Calculated properties

RhNbO4 (space group Pbcn), (001) surface by DFT-r2SCAN → ionisation energy 6.62 eV
LaReO$_4$(CO$_3$) (space group P2$_1$/c), (001) facet by r2SCAN+rVV10 → ionisation energy 8.90 eV
Rb2UO4 (space group I4/mmm), (001) surface by r2SCAN+rVV10 → ionisation energy 3.76 eV
Ca$_7$Zn$_{16}$GeSb$_{16}$(001) surface (space group C2/m) by DFT-r2SCAN → ionisation energy 4.57 eV
RbK2BiSe3 (space group P213), (100) surface by r2SCAN+rVV10 → ionisation energy 4.42 eV
LiHoS2 (space group R-3m), (0001) surface by DFT-r2SCAN (remark: 4f levels left out) → ionisation energy 4.91 eV
NaY$_2$Al$_7$C$_7$(11-20) surface (space group R3m) by DFT-r2SCAN → ionisation energy 3.79 eV
NaCd$_2$ScHf$_2$S$_8$(100) surface (space group P222$_1$) by r2SCAN+rVV10 → ionisation energy 5.59 eV
Li6InSn8Br24 (space group C2), (100) surface by DFT-r2SCAN → ionisation energy 5.87 eV
NaSrCaSiO$_4$F(111) surface (space group Fmmm) by DFT-r2SCAN → ionisation energy 5.84 eV
LuZnGaO4 (space group P2/m), (001) surface by DFT-r2SCAN → ionisation energy 6.67 eV
CuV2O6 (space group P-1), (001) surface by r2SCAN+U+rVV10 → ionisation energy 8.37 eV